At the r²SCAN+rVV10 level, cubic CsSbBr<sub>6</sub> (space group F-43m) shows a ΔH<sub>f</sub> of -0.91 eV/atom.